Crystal, Case, Method, Result
otherwise Cl-covered Si(001)-2×1, "reaction GeH3C4H9(g) → GeH2C4H9* + H* (dissociative adsorption) at the two atoms of one dimer (bare Si and bare Si), 2.36 nm² cell", r²SCAN+rVV10, "zero-point energy correction to the activation energy from the adsorbed state -0.05 eV; zero-point energy correction to the transition-state energy relative to the separated reactants -0.02 eV; change in zero-point energy on adsorption, before reaction 0.03 eV; zero-point vibrational energy (ZPVE) correction to the reaction energy of the product relative to the separated reactants 0.04 eV"
"alpha-cristobalite SiO2 (101) surface, single silanol coverage 4.9 /nm²", "reaction O-Hf(NEt2)3* → O-Hf(NHEt)(NEt2)2* + CH2=CH2 (alkene elimination; following O-H* + Hf(NEt2)4 → O-Hf(NEt2)3* + HNEt2; the grafted Hf is bonded to one O and one OH of the surface), A = 1.63 nm² per surface cell", r²SCAN+rVV10, zero-point correction to the activation barrier (from an intermediate) -0.24 eV; difference in zero-point energy between the separated products and the reactant state (products minus reactant) -0.14 eV
Cl-covered Si(001)-2×1, "reaction GeH4(g) + Cl* → GeH3* + HCl(g) (exchange with a surface group; the two bonds swap partners) at a surface Ge atom next to Ge, 2.36 nm² cell", r²SCAN+rVV10, "zero-point energy correction to the activation energy from the adsorbed state -0.05 eV; zero-point energy correction to the transition-state energy relative to the separated reactants -0.03 eV; change in zero-point energy on adsorption, before reaction 0.02 eV; change in the reaction energy on including ZPE, for separated reactants going to separated products -0.01 eV"